Computed values

| Formula | Symmetry | Case | Functional | Remark | Result |
|---|---|---|---|---|---|
| Y6CoCu5 | #71 | - | GGA-PBEsol | - | enthalpy of formation -0.2 eV/atom |
| (010) double perovskite La2MnNiO6 surface | #14 | 5.4 Å film | PBEsol+DMFT | - | maximum dynamically screened moment of a d shell in the paramagnetic state 2.903 μB; largest instantaneous d-shell magnetic moment 3.110 μB |
| Zr2Nb3MoN6 | #38 | - | HSE06 | doubtful: it includes the strain energy of another functional's geometry | enthalpy of formation -1.2 eV/atom |
| Sr2Zr3O8 | C2/m | (110) surface, 5.6 Å film | HISS | - | calculated smallest direct gap 5.772 eV |
| MgCdSTe | #123 | - | PET-MAD-S 1.6 (machine-learned potential) | - | atomic volume 24 A^3/atom |
| Al4CO4 (aluminium tetraoxycarbide) | #36 | point defect Br(O) (site 2 of 3), 1 in 16 | HSE06 | doubtful: a hybrid seldom loses a moment, so this one has probably kept a false state from its start | calculated maximum gap around the Fermi energy 1.938 eV; calculated occupied-unoccupied gap 0.000 eV; net spin magnetization integrated over the cell 0.000 μB; largest local spin magnetic moment μ_spin 0.000 μB |
| Ti2V2Ir | I4/mmm | - | BLYP | doubtful: it includes the strain energy of another functional's geometry | enthalpy of formation -0.5 eV/atom |
| KBa3Nb4O12 | #123 | point defect N(O) (site 3 of 3), 1 in 24 | WC | - | density of states N(E) averaged over approximately E_F ± 0.4 eV 0.204 states/eV per atom |
| Ag3As2O8 | #2 | neutral point defect V(O) (site 4 of 4), 26-atom cell | OFR2 | - | density of states N(E) averaged over approximately E_F ± 0.4 eV 0.311 states/eV per atom |
| (010) MnPdTe4 surface | #12 | 6.0 Å film | HSE06 | - | density of states N(E) averaged over approximately E_F ± 0.2 eV 0.315 states/eV per atom; spin polarization near the Fermi level 23.82 %; largest local spin magnetic moment μ_spin 4.365 μB |
| SrPdBi2O6 | R3 | Cu substituting for Pd, 1 in 4 | r²SCAN | doubtful: the cells may differ in a second way, such as a distortion that only some of them made, so their differences needn't come from the stated change | substitution energy 0.1 eV |
| Ca2Rh3PtSn4 | #115 | neutral point defect Pt(Rh) (4-fold site), 30-atom cell | GGA-PBEsol | - | density of states N(E) averaged over approximately E_F ± 0.4 eV 0.561 states/eV per atom |
| Cs4Au2AsP | Amm2 | - | PET-OMat-S+D3(BJ) (machine-learned potential) | - | enthalpy of formation -0.5 eV/atom |
| (100) VW surface | #129 | 9.2 Å film | rev-vdW-DF2 | - | density of states N(E) averaged over approximately E_F ± 0.2 eV 1.093 states/eV per atom |
| In8SeS7 | #160 | - | rev-vdW-DF2 | - | enthalpy of formation -0.6 eV/atom |
| (110) Y4ZnAl surface | #123 | 9.9 Å film | r²SCAN | - | work function Φ 3.2 eV |